Simulation summary

Compound; Space group; Case; Method; Remark; Energy relative to the ferromagnetically initialized state [meV per Fe atom]
monoclinic Fe9Ge; C2/m, No. 12; non-spin-polarized; r2SCAN meta-GGA; doubtful: it includes the strain energy of another functional's geometry; 807.5
FeZn6; Fm-3m; spins alternating (111) planes; MS-B86bl; doubtful: it includes the strain energy of another functional's geometry; 43.09
Fe6AlGe; P-6m2; spins alternating (0001) planes; optB88-vdW; doubtful: it includes the strain energy of another functional's geometry; 141.5
monoclinic Pd3Fe7; C2/m, No. 12; non-spin-polarized; DFT-LDA; doubtful: it includes the strain energy of another functional's geometry; 88.12
monoclinic FeTaTe3; P2_1/m, No. 11; non-spin-polarized; r2SCAN+D3(BJ); doubtful: it includes the strain energy of another functional's geometry; 742.6
Sr2FeAsO6; I4/m; spins alternating (001) planes; r2SCAN meta-GGA; doubtful: it includes the strain energy of another functional's geometry; -81.09
tetragonal Ta3Nb4Fe; P4/mmm, No. 123; opposite spins on successive (110) layers; r2SCAN meta-GGA; doubtful: it includes the strain energy of another functional's geometry; 148.7
rhombohedral CdFeC2O6; R-3, No. 148; non-spin-polarized; HSE06 hybrid DFT; doubtful: it includes the strain energy of another functional's geometry; 1595
orthorhombic Zr4FeN2; Cmcm, No. 63; non-spin-polarized; SOGGA; doubtful: it includes the strain energy of another functional's geometry; 0.58
orthorhombic Fe2Pd7; Fmmm, No. 69; opposite spins on successive (100) layers; r2SCAN meta-GGA; doubtful: it includes the strain energy of another functional's geometry; 99.05
Sr3LaTa2Fe2O12; P1; no spin; BEEF-vdW; doubtful: it includes the strain energy of another functional's geometry; 730.4
rhombohedral Fe6CdSi; R-3m, No. 166; non-spin-polarized; rVV10; doubtful: it includes the strain energy of another functional's geometry; 277.7
Fe2Pt5Zn; I4/mmm; no spin; HSE12; doubtful: it includes the strain energy of another functional's geometry; 3147
monoclinic Cd3Y4Fe2; P2/m, No. 10; opposite spins on successive (010) layers; HISS; doubtful: it includes the strain energy of another functional's geometry; 193.4
YFe2Al2; I4/mmm; no spin; RPA@PBEsol; doubtful: it includes the strain energy of another functional's geometry; 39.62
tetragonal Ta2WFe; P4/mmm, No. 123; opposite spins on successive (110) layers; HSE06 hybrid DFT; doubtful: it includes the strain energy of another functional's geometry; 297.6